Calculated properties

With r²SCAN + spin-orbit coupling, we obtain for rock-salt scandium monoselenide (r2SCAN-relaxed structure) (remark: the lattice has imaginary phonons at 295 K in one or more functionals) a resistivity–mean free path product, constant-λ approximation of 9.59 ×10⁻¹⁶ Ω m².
Calculations on ZrPdSi (Pnma) (r2SCAN structure, axes b < a < c) with LAK (remark: its Fermi surface is small, so slight doping could change this greatly) yield a (ρ₀λ)_a, constant mean free path of 168 ×10⁻¹⁶ Ω m², a ρ₀λ product along b (constant mean free path approximation) of 117 ×10⁻¹⁶ Ω m², a ρ₀λ product along c (constant mean free path approximation) of 189 ×10⁻¹⁶ Ω m² and a resistivity scaling figure of merit ρλ (constant-λ approximation, from orientation-averaged σ) of 152 ×10⁻¹⁶ Ω m².
With LAK, we obtain for hexagonal tungsten nickel phosphide (WNiP) (P-62m) (r2SCAN-relaxed structure) a (ρ₀λ)_a, constant mean free path of 15.5 ×10⁻¹⁶ Ω m², a ρ₀λ product along c (constant mean free path approximation) of 16.4 ×10⁻¹⁶ Ω m² and a resistivity scaling figure of merit ρλ (constant-λ approximation, from orientation-averaged σ) of 15.8 ×10⁻¹⁶ Ω m².
Calculations on tetragonal zirconium nickel silicide (ZrNi2Si2) (I4/mmm) with TASK (remark: not checked against measurements) yield a (ρ₀λ)_a, constant mean free path of 11.8 ×10⁻¹⁶ Ω m², a ρ₀λ product along c (constant mean free path approximation) of 7.19 ×10⁻¹⁶ Ω m² and a directionally averaged resistivity–mean free path product, constant-λ approximation of 9.75 ×10⁻¹⁶ Ω m².